Computed values

Ge1 Ni2 S4 (I-42m)
functional: TM
remark: doubtful: it includes the strain energy of another functional's geometry
formation energy: -0.3 eV per atom

Fe1 Nb1 V1 (Imma)
functional: revTPSS
remark: doubtful: it includes the strain energy of another functional's geometry
formation energy: -0.1 eV per atom

Ag3 Eu1 Ga1 (I4mm)
functional: PET-OMat-S (machine-learned potential)
remark: doubtful: it relaxed to a cell whose proportions differ from the given one's by over 8%
formation energy: -0.3 eV per atom

Hf2 Mn1 Ti3 (R-3m)
functional: PBEsol
formation energy: -0.1 eV per atom

Au1 Co1 Se2 (P63/mmc)
functional: HSE06
formation energy: -0.3 eV per atom

YCu4Al (F-43m)
functional: MS2
remark: doubtful: it includes the strain energy of another functional's geometry
formation energy: -0.3 eV per atom

ordered RbBa0.5Sr0.5I3 (R3)
functional: PBEsol
formation energy: -1.8 eV per atom

Cl4 Po3 Te1 (Cm)
functional: rev-vdW-DF2
remark: doubtful: it includes the strain energy of another functional's geometry
formation energy: -0.5 eV per atom

La2 Rh1 (R-3m)
functional: RPA@r2SCAN
remark: doubtful: it includes the strain energy of another functional's geometry
formation energy: -0.4 eV per atom

ordered Ag2Si0.5Ge0.5Se3 (Cm)
functional: PBEsol
formation energy: -0.2 eV per atom

ordered In0.25Ga0.75P0.25Sb0.75 (Pmm2)
functional: r2SCAN
formation energy: -0.2 eV per atom

Ca1 O6 Si1 Te1 (P312)
functional: optPBE-vdW
formation energy: -2.3 eV per atom

Cu2 Hg1 S2 Te1 (P3m1)
functional: PET-MAD-S 1.6 (machine-learned potential)
formation energy: -0.2 eV per atom

ordered Rb0.5Li0.5O3 (C2/m)
functional: MACE-MPA-0 (machine-learned potential)
remark: doubtful: it relaxed to a cell whose proportions differ from the given one's by over 8%
formation energy: -0.8 eV per atom

ordered In0.5Al0.5As0.25Sb0.75 (P-4m2)
functional: TM
formation energy: -0.1 eV per atom

Be2 P2 Sr1 (I4/mmm)
functional: HSE06
formation energy: -0.8 eV per atom

Al1 Ga2 N1 P2 (Imm2)
functional: r2SCAN
formation energy: -0.6 eV per atom

AgAu2Cu2 (C2/m)
functional: r2SCAN+SOC
formation energy: 0.0 eV per atom

Mg3Hg2Se3Te2 (Cm)
functional: WC
remark: doubtful: it includes the strain energy of another functional's geometry
formation energy: -0.7 eV per atom

NiAlH6 (R-3)
functional: LDA
remark: doubtful: it includes the strain energy of another functional's geometry
formation energy: 0.0 eV per atom

La2NiRhGe6 (Amm2)
functional: HSE06
formation energy: -0.8 eV per atom

ordered BaMg0.5Cd0.5Pt2In (C222)
functional: mBEEF
formation energy: -0.8 eV per atom

ordered Sc0.4In0.2Ga0.4N (C2/m)
functional: r2SCAN
formation energy: -0.9 eV per atom

Bi2 Cl1 In1 Te4 (C2/m)
functional: r2SCAN
formation energy: -0.4 eV per atom

Be2 Se4 Te1 Zn3 (R3m)
functional: PBEsol
formation energy: -0.6 eV per atom

Al1 Ga3 N1 Sb3 (Pmm2)
functional: r2SCAN+SOC
formation energy: 0.0 eV per atom

ordered AlTe0.5Se0.5 (C2)
functional: SevenNet-l3i5 (machine-learned potential)
formation energy: -0.3 eV per atom

Cu4Ta3NbO12 (C2)
functional: r2SCAN+D3(BJ)
formation energy: -2.2 eV per atom

Al1 Hf1 Si1 (P-62m)
functional: HSE06
remark: doubtful: it includes the strain energy of another functional's geometry
formation energy: -0.5 eV per atom

ordered Y2Hf0.5Zr0.5P3 (Cmmm)
functional: PET-OMat-S (machine-learned potential)
formation energy: -1.5 eV per atom

In1 Lu5 (P4/mmm)
functional: PBEsol
formation energy: -0.1 eV per atom

Li2 Si1 Sr1 Te4 (I222)
functional: HSE06
formation energy: -1.0 eV per atom